DFT results

Q: What does r²SCAN+D3(BJ) give for Sn₅ZnO₆ (Pm)?
A: The lattice constant a is 6.059 Å, the lattice constant b is 3.842 Å, the lattice constant c is 8.929 Å, the density is 6.060 g/cm³, the mean distance to the nearest neighbour is 2.131 Å and the β of the conventional cell is 95.62 °.

Task: estimate the GGA-PBE result for ordered CuTe₀.₅Se₀.₅ (P-6m2) (-1% biaxial strain in the (0001) plane).
Answer: lattice constant a 4.012 Å, lattice constant c 5.438 Å, density 7.311 g/cm³, mean distance to the nearest neighbour 2.641 Å, shortest distance from Te to its first shell of neighbours 2.717 Å and longest distance from Te to its first shell of neighbours 2.717 Å